* cadmium mercury selenide (CdHgSe2) (space group No. 1), gold-for-mercury substitution (AuHg) (site 1 of 2), 1 in 8: HSE06 calculated largest spacing between adjacent energy levels near the Fermi level 0.401 eV, calculated HOMO-LUMO gap 0.000 eV
* laurionite-type HPbOI, antimony-for-lead substitution (SbPb), 12.5% Sb: RS-DDH (remark: doubtful) calculated largest spacing between adjacent energy levels near the Fermi level 1.893 eV